Computed values

Task: estimate the PET-OMat, harmonic (on a structure that the potential relaxed and DFT didn't) result for Ni2O(CN2) (space group P-6m2).
Answer: lowest optical phonon at Γ (negative if imaginary) by a learned potential 73 cm⁻¹, highest phonon at Γ without the LO shift by a learned potential 2171 cm⁻¹, lowest phonon among the waves that double the cell (negative if imaginary) by a learned potential 34 cm⁻¹, most imaginary phonon (negative, or 0 if there is none) by a learned potential 0 cm⁻¹, top of the phonon spectrum by a learned potential 2252 cm⁻¹ and mean phonon frequency by a learned potential 471 cm⁻¹